First-principles data

At the HSE06 level, ZnCd2F2Br4 (space group I4/mmm) (remark: doubtful: it includes the strain energy of another functional's geometry) shows an energy relative to the composition-weighted average of Cd3F2Br4 and Zn3F2Br4 in their I4/mmm forms of 14.18 meV per atom.